ωB97M-V/SMD//B3LYP-D4 predicts that the Ga–O bond-breaking reaction between the Ga silicate model cluster [Ga(OH)3-OSi(OH)3]⁻ and HF2⁻ in aqueous medium (3 additional explicit waters, etchant concentration 1 mol/L, via initial coordination of the entering group to the metal) (remark: this method missed its lab check; continuum solvation is poor at so high a charge; includes the metal's uptake of water; the metal may hold too few waters; forms with a further bridge, which can be much lower, were left out) has a ΔEel(separated reactants → product complex) of -82.8 kJ/mol.
ωB97M-V/SMD//B3LYP-D4 gives the cleavage of the Si–O bond in Si(OH)F2-OH by aqueous H2F3⁻ (3 added explicit waters, c(etchant) = 1 mol/L, along the associative path) (remark: this method missed its lab check) a ΔEel(separated reactants → product complex) of -143.3 kJ/mol.
ωB97M-V/SMD//B3LYP-D4 predicts that the aqueous cleavage of the Si-Si bond of SiH2(SiH3)-SiH3 (a cluster model of silicon) by F⁻ (4 further explicit waters, etchant at 1 mol/L, associative path) (remark: this method missed its lab check) has a ΔEel(separated reactants → product complex) of -85.2 kJ/mol.
ωB97M-V/SMD//B3LYP-D4 predicts that aqueous Si–N hydrolysis of the Si(OH)3-NHSi(NH2)3 cluster model of SiN_x with water as the attacking species (pure water, 3 explicit water molecules added, via the associative pathway) (remark: this method missed its lab check) has a ΔEel(separated reactants → product complex) of -74.9 kJ/mol.